DFT results

DFT-r2SCAN gives PbO₂ (plumbic oxide) (Pnma) a theoretical Eg of 0.26 eV. As measured, PbO2 (β, P42/mnm) has an optical gap of 1.7 eV. DFT-PBEsol predicts that TiP₂ (titanium diphosphide) (I4/mcm) has a theoretical Eg of 0.00 eV.